[RPBE//r2SCAN+rVV10] amorphous Si3N4 with 4.3 F and 4.3 NH per nm², etch step (*N)2(*NH)SiF + HF(g) + NH3(g) → (*N)(*NH)SiF2 + *NH + NH3(g) (HF breaking the Si-N back bond (to *N), with NH3 as the proton's relay), at the Si that starts bonded to F at 1.59, N at 1.69, N at 1.80 and N at 1.84 Å, whose 1.84 Å bond breaks, 1.16 nm² cell (remark: r2SCAN+rVV10 missed its lab check on barriers; its edge-sharing tetrahedra may be unusually reactive; one patch of a glass that a learned potential made; one site of one small amorphous model; the surface is metastable, as it has a lower form): activation barrier (from the adsorbed state) = 0.74 eV, transition-state energy (relative to the separated reactants) = -0.02 eV, reverse barrier (from the adsorbed products) = 1.75 eV, overall barrier (largest rise from any state to a later one, desorption included) = 0.74 eV
[RPBE//r2SCAN+rVV10] otherwise bare GaSb(110), reaction H2(g) + Cl* → H* + HCl(g) (exchange with a surface group; the molecule's H atom bonds to the surface group's Cl atom, and the rest of the molecule stays on the surface) at a surface Ga atom, adjacent Sb-H group, surface supercell of 1.58 nm² (remark: not checked against measurements): activation barrier (from the adsorbed state) = 1.02 eV, transition-state energy (relative to the separated reactants) = 1.07 eV, reverse barrier (from the adsorbed products) = 0.19 eV, overall barrier (largest rise from any state to a later one, desorption included) = 1.07 eV
[r2SCAN+rVV10] Si(100)-2×1 with the dangling bond of every dimer atom saturated by one F, etch step Cl2(g) → Cl (on a further Si and a further Si) + Cl (on the site's own Si), with the surface's Si-Si parted (the first reaction of Cl2 near the Si-Si back bond of (*Si)2SiF2; once the site has reacted with 1 F2), cell area 1.18 nm² (remark: this method missed its lab check on barriers; a lower path may exist; another bond may react more easily): activation barrier (from the adsorbed state) = 0.35 eV, transition-state energy (relative to the separated reactants) = 0.12 eV, reverse barrier = 1.50 eV, overall barrier (largest rise from any state to a later one) = 0.35 eV
[RPBE//r2SCAN+rVV10] (101) face of α-cristobalite (SiO₂) bearing 4.9 single silanols (≡Si–OH) per square nanometre, reaction Ga-O-H* + AlMe3 → Ga-O-AlMe2* + CH4 (next cycle's ligand exchange; following O-H* + GaMe3 → O-GaMe2* + CH4 and then O-GaMe2* + H2O → O-GaMe(OH)* + CH4 and then O-GaMe(OH)* + H2O → O-Ga(OH)2* + CH4; the grafted Ga is bonded to one O and one OH of the surface), cell area 1.63 nm² (remark: r2SCAN+rVV10 missed its lab check on barriers; the starting surface has a lower form): activation barrier (from the adsorbed state) = 0.66 eV, transition-state energy (relative to the separated reactants) = 0.09 eV, reverse barrier (from the adsorbed products) = 1.46 eV
[HSE06-D3(BJ)//r2SCAN+rVV10] H-terminated Si₀.₅Ge₀.₅(100)-(2×1) with one H per dimer atom, etch step (*Ge)(*Si)GeF2 + HF(g) + H2O(g) → (*Ge)GeF3 + *SiH + H2O(g) (HF breaking the Ge-Si back bond, with H2O as the proton's relay; once the site has reacted with 1 HF), Ge with initial-state bonds to F at 1.75 and 1.77 Å, to Si at 2.39 Å and to Ge at 2.43 Å, 2.39 Å bond cleaving, in a 1.22 nm² cell (remark: r2SCAN+rVV10 missed its lab check on barriers; a lower path may exist; one random arrangement of the alloy): activation barrier (from the adsorbed state) = 2.09 eV, transition-state energy (relative to the separated reactants) = 1.18 eV, reverse barrier (from the adsorbed products) = 1.47 eV
[HSE06-D3(BJ)//r2SCAN+rVV10 with a CCSD(T) cluster correction] Ge(111), with one H on each top Ge atom, etch step (*Ge)GeH3 → *GeH + GeH2(g) (GeH2 leaving), 1.25 nm² cell (remark: r2SCAN+rVV10 missed its lab check on barriers; a lower path may exist; the products lie above the transition state; the saddle covers only part of the step): activation barrier = 1.75 eV, overall barrier (largest rise from any state to a later one, desorption included) = 2.34 eV
[HSE06-D3(BJ)//r2SCAN+rVV10] hydroxylated m-HfO₂(-111) with 2.3 terminal and 2.3 bridging OH per nm², reaction O-AlEt2* + H2O → O-AlEt(OH)* + C2H6 (co-reactant's ligand exchange; following O-H* + AlEt3 → O-AlEt2* + C2H6; the grafted Al is bonded to one O and one OH of the surface), cell area 1.31 nm² (remark: r2SCAN+rVV10 missed its lab check on barriers; a higher saddle may lie on the way; the barrier may be largely the molecule's release from another site): activation barrier (from the adsorbed state) = 1.10 eV, transition-state energy (relative to the separated reactants) = -0.24 eV, reverse barrier (from the adsorbed products) = 2.25 eV
[r2SCAN+rVV10] bare Pt(111), reaction NMe2* → MeN=CH2* + H* (ligand's decomposition on a metal; following HNMe2 → NMe2* + H), 1.07 nm² cell (remark: its electronic state is in doubt): activation barrier = 0.19 eV, reverse barrier = 0.69 eV
[r2SCAN+rVV10] a-HfF₄, ligand transfer F* + Al(C2H5)3 → C2H5* + AlF(C2H5)2, which hands C2H5 to a top Hf atom (originally bonded to 6 F), 1.39 nm² supercell (remark: this method missed its lab check on barriers; a higher saddle may lie on the way; a lower path may exist; one site of one small amorphous model): activation barrier (from the adsorbed state) = 0.39 eV, transition-state energy (relative to the separated reactants) = -1.13 eV, reverse barrier (from the adsorbed products) = 0.76 eV
[r2SCAN+rVV10] monoclinic ZrO₂(001) hydroxylated to 7.5 bridging OH/nm², reaction O-AlMeCl* + H2O → O-AlCl(OH)* + CH4 (co-reactant's ligand exchange; following O-H* + AlMe2Cl → O-AlMeCl* + CH4; the grafted Al is bonded to two O and one OH of the surface), cell area 1.07 nm² (remark: this method missed its lab check on barriers; a higher saddle may lie on the way; the barrier may be largely the molecule's release from another site): activation barrier (from the adsorbed state) = 1.09 eV, transition-state energy (relative to the separated reactants) = 0.02 eV, reverse barrier (from the adsorbed products) = 1.91 eV
[ωB97M-V//r2SCAN+rVV10] fluorinated alpha-Al₂O₃(0001), 10.2 F/nm², ligand transfer F* + Zn(CH3)2 → CH3* + ZnF(CH3), which hands CH3 to a top Al atom (originally bonded to 2 O and 2 F), 1.37 nm² supercell (remark: r2SCAN+rVV10 missed its lab check on barriers; the starting site has a lower form): activation barrier (from the adsorbed state) = 0.09 eV, transition-state energy (relative to the separated reactants) = -0.55 eV, reverse barrier (from the adsorbed products) = 0.07 eV
[HSE06-D3(BJ)//r2SCAN+rVV10] otherwise bare GaAs(110) surface under −1.5% biaxial strain, reaction H* + H* → H2(g) (recombinative desorption) at two bonded surface atoms (Ga-H and As-H), 1.31 nm² supercell (remark: r2SCAN+rVV10 missed its lab check on barriers; a higher saddle may lie on the way): activation barrier = 1.43 eV, reverse barrier (from the adsorbed products) = 1.34 eV
[r2SCAN+rVV10] Ta(110) surface, no adsorbates or surface termination groups, reaction SiH3* → SiH2* + H* (further dissociation; following SiH4 → SiH3* + H*; the grafted Si is bonded to three Ta of the surface), 1.23 nm² supercell (remark: not checked against measurements): activation barrier = 0.06 eV, reverse barrier = 0.65 eV
[ωB97M-V//r2SCAN+rVV10] diamond(001)-2×1 with H on all other surface sites, reaction C2H2(g) → C2H2* (addition to dangling bonds; one C atom bonds to the bare site) at a bare C atom, adjacent C-H group, surface supercell of 1.01 nm² (remark: r2SCAN+rVV10 missed its lab check on barriers): activation barrier (from the adsorbed state) = 0.31 eV, transition-state energy (relative to the separated reactants) = 0.07 eV, reverse barrier = 1.52 eV
[r2SCAN+rVV10] clean tetragonal SrTiO₃(001) with TiO₂ as the outermost layer, etch step *TiF3 + HF(g) → *TiF3-F + H (on 1 O), where F is shared with Ti, Sr and Sr (HF splitting its H-F bond; once the site has reacted with 3 HF), 1.21 nm² supercell (remark: not checked against measurements): activation barrier (from an intermediate) = 0.53 eV, transition-state energy (relative to the separated reactants) = -0.55 eV
[r2SCAN+rVV10] Ge(001)-(2×1):Cl, reaction AsH3(g) + Cl* → AsH2* + HCl(g) (exchange with a surface group; the two bonds swap partners) at a surface Sn atom next to Ge, 2.56 nm² supercell (remark: not checked against measurements): activation barrier (from the adsorbed state) = 0.77 eV, transition-state energy (relative to the separated reactants) = 0.56 eV, reverse barrier (from the adsorbed products) = 0.74 eV, overall barrier (largest rise from any state to a later one, desorption included) = 0.77 eV